DFT results

| formula | case | functional | remark | ⁶⁷Zn NMR quadrupolar coupling parameter C_Q [MHz] |
|---|---|---|---|---|
| InGaZnO4 (amorphous, low density, 5.24 g/cm³) | Zn atom (bonded to 4 O; to 5 O without the defect; 2.44 Å from the defect) at an O vacancy holding one H (charge +1; as H on metal; the missing O was bonded to 2 In and 2 Zn; nearest metals Zn at 1.7 Å, In at 2.3 Å, Zn at 2.4 Å, In at 2.8 Å and Zn at 4.3 Å) | HSE06 on r2SCAN geometries | such values missed their lab check; a learned potential made the glass; includes a lasting rearrangement of the glass | -27.4 |